Calculated properties

With r2SCAN meta-GGA, we obtain for G-phase Ta6Co16Ge7 a net magnetic moment of 0.00 μB/atom.
Calculations on cubic Ni4SnSb12 [Im-3] with r2SCAN meta-GGA yield a net magnetic moment of 0.00 μB/atom.
With r2SCANh, we obtain for orthorhombic K2CuSb [Cmcm] a net magnetic moment of 0.00 μB/atom.
With r2SCAN meta-GGA, we obtain for monoclinic Nb2VC2 [C2/m] a net magnetic moment of 0.00 μB/atom.
With r2SCANh, we obtain for hexagonal CsLaO2 [P63/mmc] a net magnetic moment of 0.00 μB/atom.
With r2SCAN meta-GGA, we obtain for triclinic Cu2InGaTeS3 [P1] a net magnetic moment of 0.00 μB/atom.
With revTPSS, we obtain for cubic PdGa [P213] a net magnetic moment of 0.00 μB/atom.
Calculations on anorthite (CaAl2Si2O8) [P-1] with r2SCAN+rVV10 yield a net magnetic moment of 0.00 μB/atom.
With r2SCAN meta-GGA, we obtain for delafossite AgInO2 a net magnetic moment of 0.00 μB/atom.
With r2SCAN meta-GGA, we obtain for monoclinic Li7W5O16 [Cm] (remark: the magnetic order is undecided) a net magnetic moment of 0.04 μB/atom.
With r2SCAN+rVV10, we obtain for BaCa2Si3O9 [P-1] a net magnetic moment of 0.00 μB/atom.
With r2SCAN meta-GGA, we obtain for hexagonal PrNiP [P63/mmc] (remark: 4f moments left out) a net magnetic moment of 0.00 μB/atom.
Calculations on hexagonal MoCl3 [P63/mcm] with r2SCAN+U+rVV10 yield a net magnetic moment of 0.00 μB/atom.
With r2SCAN meta-GGA, we obtain for monoclinic Zr2CoSi2 [C2/m] a net magnetic moment of 0.00 μB/atom.
Calculations on Ta2Mo [I4/mmm] with r2SCAN meta-GGA yield a net magnetic moment of 0.00 μB/atom.
With r2SCAN+rVV10, we obtain for tetragonal Sc4Te4Se [I4/m] a net magnetic moment of 0.00 μB/atom.
With r2SCAN meta-GGA, we obtain for tetragonal KLiS [P4/nmm] a net magnetic moment of 0.00 μB/atom.
Calculations on cubic Pr3InO [Pm-3m] with r2SCAN+rVV10 (remark: 4f moments left out) yield a net magnetic moment of 0.00 μB/atom.
With r2SCAN meta-GGA, we obtain for tetragonal Ba2In7Ge [P-4m2] a net magnetic moment of 0.00 μB/atom.
With r2SCAN meta-GGA, we obtain for hexagonal Ba3CrSe5 [P63/mcm] a net magnetic moment of 0.00 μB/atom.
Calculations on K2CdSiO4 [Pca21] with r2SCAN meta-GGA yield a net magnetic moment of 0.00 μB/atom.
With r2SCAN+rVV10, we obtain for tetragonal CuCdAuSiTe4 [I-4] a net magnetic moment of 0.00 μB/atom.
With r2SCAN meta-GGA, we obtain for ThIn3 [Pm-3m] a net magnetic moment of 0.00 μB/atom.
Calculations on monoclinic Li3Fe5Cr10O24 [Cm] with r2SCAN+U yield a net magnetic moment of 0.31 μB/atom.
Calculations on CuGaTeO6 [P42nm] with r2SCAN+U yield a net magnetic moment of 0.00 μB/atom.
Calculations on Mg30MnNbO32 [P4/mmm] with r2SCAN+U (remark: the magnetic order is undecided) yield a net magnetic moment of 0.03 μB/atom.
With HSE06 hybrid DFT, we obtain for trigonal BaSn4O9 [P321] a net magnetic moment of 0.00 μB/atom.
With r2SCAN meta-GGA, we obtain for orthorhombic Zr4Os2In5 [Pbam] a net magnetic moment of 0.00 μB/atom.
Calculations on tetragonal Li2BaPbO4 [I-42m] with PBE0 yield a net magnetic moment of 0.00 μB/atom.
Calculations on tetragonal MgAg3 [I4/mmm] with r2SCAN meta-GGA yield a net magnetic moment of 0.00 μB/atom.
With r2SCAN meta-GGA, we obtain for orthorhombic TaWB2 [Amm2] a net magnetic moment of 0.00 μB/atom.
With r2SCAN+rVV10, we obtain for orthorhombic Mg2ZnSe2S [Cmc21] a net magnetic moment of 0.00 μB/atom.